First-principles data

| crystal | symmetry | functional | magnetic moment [μB per atom] |
|---|---|---|---|
| U₂BaLi₂S₇ | I4/mmm, tetragonal | DFT (r2SCAN) | 0.0 |
| NpNa₂KO₄ | Fmmm, orthorhombic | DFT (r2SCAN) | 0.0 |
| VYGe₃ | P6₃/mmc, hexagonal | DFT (r2SCAN) | 0.0 |
| Cr₅V₄ | I4/mmm, tetragonal | DFT (r2SCAN) | 0.0 |
| Tl₂Ni(H₂P₂O₇)₂·2H₂O | P1̄, triclinic | r²SCAN+U+rVV10 | 0.1 |
| UCl4F | I4/m | r²SCAN+rVV10 | 0.0 |
| VHfSr₂O₆ | C2/m, monoclinic | r²SCAN+U | 0.0 |
| AlInCr₄C₂ | P6̄m2, hexagonal | DFT (r2SCAN) | 0.1 |
| AlCo₆La₁₂ | Im3̄, cubic | DFT (r2SCAN) | 0.0 |
| Sc₄C₂Se | Cmcm, orthorhombic | DFT (r2SCAN) | 0.0 |
| Na2BaGdF8 | I-4m2 | DFT (r2SCAN) | 0.5 |
| Ru₃Ta₂Ge | P4/mmm, tetragonal | DFT (r2SCAN) | 0.0 |